Compound	Space group	Case	Method	Remark	Result
CsSi₃VO₉	P6̄c2	-	PBE+U	-	cell parameter a 6.910 Å; lattice constant c 9.709 Å
TiInN₂	C2/m	-0.5% [010] uniaxial strain	DFT (PBEsol)	-	N(E) within ~0.2 eV of EF 0.408 states/eV per atom
TiPBr	P3m1	-	PBE+D3(BJ)	-	elastic stiffness c13 8.40 GPa; elastic stiffness c33 51.58 GPa; elastic stiffness c44 13.91 GPa; Voigt-Reuss-Hill Poisson ratio ν_VRH 0.209
Al₂TaNbO₈	I4̄m2	-	MACE-MPA-0 (machine-learned potential)	-	frequency of the lowest Γ-point optical mode (negative values denote imaginary frequencies) 124.6 1/cm
Ba2InTaO6	P4/mmm	-	DFT (r2SCAN)	-	volumetric mass density 7.672 g/cm3; ⟨dNN⟩ 2.181 Å; cell parameter a 4.129 Å; lattice constant c 8.462 Å; average Ta-site bond length (6 nearest neighbors) 2.021 Å
WMoSe4	Pmmn	+0.5% biaxial strain in the (010) plane	PET-OMat-S+D3(BJ) (machine-learned potential)	-	energy relative to the unstrained structure 0.682 meV atom⁻¹; average in-plane normal stress (+ tensile, − compressive) 1.054 GPa
CaCdLi₁₀	P6/mmm	-	DFT (LDA)	doubtful	N(E) within ~0.4 eV of EF 0.511 states/eV per atom
ZrTaTi₂Si₄	Cmmm	-0.5% [100] uniaxial strain	PET-OMAD-S (machine-learned potential)	-	atomic volume 15.4 Å³ per atom
NiO	-	sheet	DFT (PBEsol)	-	total magnetic moment per atom 0.53 μB/atom
AuInSn	Cm	+3% (001) biaxial strain	MACE-MPA-0 (machine-learned potential)	-	atomic volume 26.2 Å³ per atom
Mg₂CoV₂O₈	Cmce	-	DFT (r2SCAN)	-	largest atomic spin magnetic moment 2.660 μB
TiTaC	Imma	+2.25% (001) biaxial strain	DFT (PBEsol)	-	energy relative to the unstrained structure 2.190 meV atom⁻¹; average in-plane normal stress (+ tensile, − compressive) 1.599 GPa